Crystal; Space group; Theory; Result; measured
BaTl2O (barium thallium oxide); P4/nmm; r2SCAN; "mass density 9.02 g/cm^3; energy relative to the most stable decomposition products 42 meV/atom; cohesion energy 3.59 eV atom⁻¹; N(EF) 0.20 per eV per atom"; -
intermetallic CoAg3; P4/nmm; r2SCAN; "mass density 10.13 g/cm^3; energy relative to the most stable decomposition products 25 meV/atom; cohesion energy 3.31 eV atom⁻¹; N(EF) 0.45 per eV per atom"; -
Li4Cu2Te3 (lithium copper telluride); P-3m1; r²SCAN+D4; mass density 4.81 g/cm^3; -
Y4MgAg3; Im-3m; r²SCAN+rVV10; "mass density 6.01 g/cm^3; energy relative to the most stable decomposition products 28 meV/atom; cohesion energy 3.83 eV atom⁻¹; N(EF) 0.72 per eV per atom"; -
La3YSb4Te4; Pm; r²SCAN+rVV10; "mass density 6.83 g/cm^3; energy relative to the most stable decomposition products 11 meV/atom; cohesion energy 4.63 eV atom⁻¹; N(EF) 0.06 per eV per atom"; -
Ag2ZnGeTe4; I-4; r2SCAN; "mass density 5.87 g/cm^3; energy relative to the most stable decomposition products -11 meV/atom; cohesion energy 2.74 eV atom⁻¹"; -
TeSe; P1; r²SCAN+rVV10; "mass density 5.69 g/cm^3; energy relative to the most stable decomposition products 2 meV/atom; cohesion energy 2.62 eV atom⁻¹"; -
Ag2MgSiTe4; I-4; r²SCAN+rVV10; "mass density 5.26 g/cm^3; energy relative to the most stable decomposition products 18 meV/atom; cohesion energy 3.18 eV atom⁻¹"; -
BiSb2As; Cm; r²SCAN+rVV10; "mass density 7.24 g/cm^3; cohesion energy 2.78 eV atom⁻¹; N(EF) 0.076 per eV per atom"; -
2H-cuprous aluminate; P6_3/mmc; r²SCAN+rVV10; "mass density 5.18 g/cm^3; energy relative to the most stable decomposition products -20 meV/atom; cohesion energy 5.72 eV atom⁻¹"; CuAlO2 (delafossite, R-3m): density = 5.06 g/cm³
SrCaSn2N4 (strontium calcium tin nitride); R-3m; r²SCAN+rVV10; "mass density 6.42 g/cm^3; cohesion energy 4.38 eV atom⁻¹"; -
Ba3Tb4O9 (barium terbium oxide); R32; r2SCAN; "mass density 7.15 g/cm^3; energy relative to the most stable decomposition products 26 meV/atom"; -
Rb4PbTiO6 (rubidium lead titanium oxide); C2/m; r²SCAN+U; mass density 5.05 g/cm^3; -
mercuric sulfide (HgS); Pnma; r2SCAN; "mass density 7.46 g/cm^3; energy relative to the most stable decomposition products 21 meV/atom; cohesion energy 1.93 eV atom⁻¹"; "HgS (alpha, P3121): density = 8.1 g/cm³ (298 K); HgS (phase not stated): cohesive energy = 95 kcal/mol"
HgTaHS2; P-6m2; r²SCAN+rVV10; "mass density 8.31 g/cm^3; energy relative to the most stable decomposition products 24 meV/atom; cohesion energy 4.30 eV atom⁻¹"; -
Ba2AuP (barium gold phosphide); I4_1/amd; r²SCAN+rVV10; "mass density 5.81 g/cm^3; energy relative to the most stable decomposition products 126 meV/atom; cohesion energy 3.92 eV atom⁻¹"; -